At the r²SCAN level, TaNb2Pt3 in Pmma, No. 51 shows an imaginary part of the interband dielectric function at 3 eV of 15 and an imaginary part of the interband dielectric function at 5 eV of 14.
At the r²SCAN level, Ti2PdZn in I4/mmm, No. 139 shows a (ρλ)_max (worst transport axis) of 9.56 ×10⁻¹⁶ Ω m².
According to r2SCAN+rVV10, Ag2MnAsSe4 in I-4, No. 82 has an E_f of -0.2 eV atom⁻¹.
According to r²SCAN, BaIn in Cmmm, No. 65 has an electron occupation of the 5p subshell per barium atom of 6.0, a DOS-weighted average of E − EF over occupied Ba 5p states of -14.09 eV, an electron occupation of the 5s subshell per indium atom of 1.6, a DOS-weighted average of E − EF over occupied In 5s states of -4.97 eV, an electron occupation of the 5p subshell per indium atom of 2.7 and a DOS-weighted average of E − EF over occupied In 5p states of -1.13 eV.
At the r²SCAN level, Tm2Mo2C3 in C2/m, No. 12 shows a R at λ = 450 nm of 42 %, a R at λ = 550 nm of 43 %, a R at λ = 633 nm of 45 % and a R at λ = 650 nm of 45 %.
At the HSE06 level, EuGe2O5 in C2/c, No. 15 shows a calculated direct band gap of 0.35 eV.
At the HSE06 level, SrFePuN3 in P21/m, No. 11 shows a calculated direct band gap of 2.05 eV.
At the r2SCAN+rVV10 shifted to the HSE06 gap level, BaAg2SiSe2S2 in C2, No. 5 shows a calculated excess of the optical onset over the energy gap of 1.34 eV, a photon energy hν at the 10 per micron onset of direct absorption of 3.39 eV, a direct contribution to the absorption coefficient at 589 nm of 0.12 per μm and an ideal solar cell efficiency for a 0.5 μm thick absorber with direct absorption only of 5.9 %.
At the HSE06 level, NbSbF10 in P-1 shows a calculated Eg of 7.0 eV.
At the r2SCAN+rVV10 level, K2TlVSe4 in I-42m shows a mean Bader basin volume V_Bader of K of 21.6 Å³, a mean Bader basin volume V_Bader of Tl of 31.1 Å³, a mean Bader basin volume V_Bader of V of 10.9 Å³ and a mean Bader basin volume V_Bader of Se of 37.7 Å³.
According to r²SCAN, PdV4S8 in P63/mmc has a shortest V–S distance of 2.32 Å and a shortest Pd–S distance of 2.47 Å.
According to r²SCAN, HfPtAg in P4/nmm, No. 129 has a real part ε1 of the complex permittivity for 633 nm light of 11 and an imaginary permittivity ε″ at 633 nm of 13.
At the HSE06 level, C10H11CrNO2 in P21/m, No. 11 shows a calculated Eg of 4.1 eV.
At the r2SCAN+U level, Rb4LiNp3O12 in I4/mmm shows a V/N of 16 Å³ per atom.
At the r²SCAN level, Ti2CN in R-3m, No. 166 shows a R at λ = 450 nm of 35 %, a R at λ = 550 nm of 29 %, a R at λ = 633 nm of 28 % and a R at λ = 650 nm of 28 %.
According to r²SCAN, barytocalcite barium calcium carbonate has a 46 component of the elastic stiffness tensor in Voigt notation of -13.6 GPa.